First-principles data

r²SCAN+U gives MgFeCrO4 (Imma) a volume of 11 Å³/atom.